DFT results

Crystal & Case & Method & Remark & Result \\
\hline
alpha-alumina & defect pair of C at the Al position and the O vacancy, charge +3, atom: Al with 5 O at 1.75 to 1.97 Å, 2.1 Å from the defect & r²SCAN ΔSCF & such values missed their lab check, which had only other elements & ΔBE(Al 2p) vs. defect-free bulk 1.62 eV; initial-state Al 2p binding-energy shift with respect to the pristine crystal 1.56 eV; final-state term of the Al 2p CLS (referenced to the defect-free bulk) 0.06 eV \\
aluminum nitride (AlN) & P at the Al position, charge -2, atom: Al with 5 N at 1.93 to 2.07 Å, 4.6 Å from the defect & PBEsol ΔSCF on r²SCAN geometries & such values missed their lab check, which had only other elements & ΔBE(Al 2p) vs. defect-free bulk -0.95 eV \\